Simulation summary

With ωB97X-D3(BJ), we obtain for the reactant complex of the gas-phase abstraction Co(EtCp)2 + H → Co(cyclo[C(CHCH3)CHCHCHCH])(EtCp) + H2 (triplet) a r_C–H (bond cleaved in the reaction) of 1.10 Å, a MBO of the C–H bond that breaks in the reaction of 0.94, a hydrogen–hydrogen distance for the bond formed by the reaction of 2.83 Å and a bond order (Mayer) of the H-H bond created by the reaction of 0.00.